DFT results

r2SCAN+rVV10 predicts that CaZnGeSb2 (P-6m2) has an average DOS within approximately ±0.2 eV of the Fermi level of 0.301 states/eV per atom.

LAK gives B2 NiTi (Pm-3m) an average DOS within approximately ±0.2 eV of the Fermi level of 1.252 states/eV per atom and an average Fermi velocity of 3.585 10⁵ m/s.

DFT-PBEsol gives InMnH3 (R3m) an average DOS within approximately ±0.2 eV of the Fermi level of 0.260 states/eV per atom, an electron spin polarization in an energy window around EF of -0.33 % and a largest on-site spin moment of 1.053 Bohr magnetons.

DFT-r2SCAN predicts that Ti5Al2C3 MAX phase has an average DOS within approximately ±0.2 eV of the Fermi level of 0.308 states/eV per atom.

RPBE predicts that CdC2Se2 (Pc) (remark: doubtful) has an average DOS within approximately ±0.2 eV of the Fermi level of 0.052 states/eV per atom.

WC predicts that Mo6O (P-31m) has an average DOS within approximately ±0.2 eV of the Fermi level of 0.897 states/eV per atom.

DFT-PBEsol gives Zr2Rh4AlSb (R-3m) an average DOS within approximately ±0.2 eV of the Fermi level of 0.419 states/eV per atom.

WC gives CaCu5-type YNi5 an average DOS within approximately ±0.2 eV of the Fermi level of 1.024 states/eV per atom, an electron spin polarization in an energy window around EF of -20.28 % and a largest on-site spin moment of 0.343 Bohr magnetons.

DFT-r2SCAN gives CaCuP (P63/mmc) (-0.75% biaxial strain in the (0001) plane) (remark: doubtful) an average DOS within approximately ±0.2 eV of the Fermi level of 0.069 states/eV per atom.

DFT-PBEsol predicts that ZrSi3Ge4 (P3m1) (remark: doubtful) has an average DOS within approximately ±0.2 eV of the Fermi level of 0.162 states/eV per atom.

PBE+rVV10L gives CaSrHg2 (Fm-3m) an average DOS within approximately ±0.2 eV of the Fermi level of 0.617 states/eV per atom and an average Fermi velocity of 6.721 10⁵ m/s.

DFT (LDA) predicts that SnTiN2 (R-3m) (under 10 GPa pressure) has an average DOS within approximately ±0.2 eV of the Fermi level of 0.173 states/eV per atom and an average Fermi velocity of 2.752 10⁵ m/s.

WC predicts that FeCoPtNi (Pmmm) (+1.5% shear strain between [010] and [100]) has an average DOS within approximately ±0.2 eV of the Fermi level of 0.709 states/eV per atom, an average Fermi velocity of 3.592 10⁵ m/s, an electron spin polarization in an energy window around EF of -40.08 % and a largest on-site spin moment of 2.871 Bohr magnetons.

DFT (LDA) predicts that TiPtCo2Si4 (Pm) (under 10 GPa pressure) has an average DOS within approximately ±0.2 eV of the Fermi level of 0.494 states/eV per atom.

DFT-PBE predicts that BiSe (Fm-3m) has an average DOS within approximately ±0.2 eV of the Fermi level of 0.750 states/eV per atom, an average Fermi velocity of 9.395 10⁵ m/s, a C11 of 107.0 GPa, a C12 of 29.80 GPa and a C44 of -9.70 GPa.

rev-vdW-DF2 predicts that an ultrathin sheet of NbW2S5Se (+1.5% uniaxial strain along the shortest lattice vector) has an average DOS within approximately ±0.2 eV of the Fermi level of 0.326 states/eV per atom, an E_strain of 2.550 meV per atom and a σ2D (uniaxial, tensile positive) of 1.796 N/m.

revPBE predicts that PtAu (P4/mmm) (biaxial ε∥ = -0.5%, (110) plane) has an average DOS within approximately ±0.2 eV of the Fermi level of 0.836 states/eV per atom, an average Fermi velocity of 4.721 10⁵ m/s, an E_strain of 0.378 meV per atom and a half-trace of the in-plane stress tensor (compression negative) of -0.508 GPa.

DFT-PBE gives Pd3Ag3Sn2 (Pmm2) (+6.75% shear strain between [010] and [100]) an average DOS within approximately ±0.2 eV of the Fermi level of 0.403 states/eV per atom, an E_strain of 6.263 meV per atom and a shear stress component of 1.733 GPa.

r2SCAN+rVV10 predicts that Ta5Nb (P2/m) (biaxial ε∥ = +1%, (001) plane) has an average DOS within approximately ±0.2 eV of the Fermi level of 1.250 states/eV per atom.

DFT-PBEsol gives Hg2TeS (R-3m) an average DOS within approximately ±0.2 eV of the Fermi level of 0.527 states/eV per atom and an average Fermi velocity of 6.064 10⁵ m/s.

LDA+SOC gives an ultrathin sheet of Mo2ReS3Se3 (biaxial strain ε∥ = -1.5%) (remark: doubtful: the average over energy may be far from the value at the Fermi level itself, and can even change the other way) an average DOS within approximately ±0.2 eV of the Fermi level of 0.648 states/eV per atom.

DFT-PBE predicts that AuSn2 (Fm-3m) has an average DOS within approximately ±0.2 eV of the Fermi level of 0.572 states/eV per atom and an average Fermi velocity of 9.323 10⁵ m/s.

DFT (LDA) gives MnFePd6 (Fm-3m) (on the lattice of MnFeNi6) an average DOS within approximately ±0.2 eV of the Fermi level of 0.971 states/eV per atom and a largest on-site spin moment of 2.953 Bohr magnetons.

DFT-PBEsol gives HfZrWMo3 (R3m) (biaxial ε∥ = -1.5%, (0001) plane) an average DOS within approximately ±0.2 eV of the Fermi level of 0.502 states/eV per atom, an E_strain of 7.965 meV per atom and a half-trace of the in-plane stress tensor (compression negative) of -4.969 GPa.

DFT-PBE gives TaSiC2 (P3m1) (+2.25% [11-20]/[1-100] shear strain) an average DOS within approximately ±0.2 eV of the Fermi level of 0.485 states/eV per atom and an average Fermi velocity of 3.307 10⁵ m/s.

DFT-r2SCAN predicts that TiMnN (I-4m2) has an average DOS within approximately ±0.2 eV of the Fermi level of 0.478 states/eV per atom, an electron spin polarization in an energy window around EF of -8.87 % and a largest on-site spin moment of 3.423 Bohr magnetons.

WC predicts that Ni3Sn4 (C2/m) has an average DOS within approximately ±0.2 eV of the Fermi level of 0.443 states/eV per atom.

DFT (LDA) gives WSe3 (Pm-3m) an average DOS within approximately ±0.2 eV of the Fermi level of 0.669 states/eV per atom, an average Fermi velocity of 6.192 10⁵ m/s, a polycrystalline shear modulus in the Voigt-Reuss-Hill approximation of 33.01 GPa, a VRH Young's modulus of 88.14 GPa, a C11 of 200.9 GPa and a C12 of 33.22 GPa.

DFT (LDA) gives WMo3C4 (Pmm2) (biaxial ε∥ = +2.4%, (001) plane) an average DOS within approximately ±0.2 eV of the Fermi level of 0.210 states/eV per atom.

TPSS predicts that LiPbAlBi2 (Pmmm) (remark: doubtful: the k-mesh, or the interpolation on it, may be too coarse) has an average DOS within approximately ±0.2 eV of the Fermi level of 0.505 states/eV per atom.

AM05 gives Pt5HgP (P4/mmm) (biaxial ε∥ = +3.6%, (001) plane) an average DOS within approximately ±0.2 eV of the Fermi level of 0.654 states/eV per atom.

DFT-PBE predicts that CaPI (Fmmm) has an average DOS within approximately ±0.2 eV of the Fermi level of 0.667 states/eV per atom.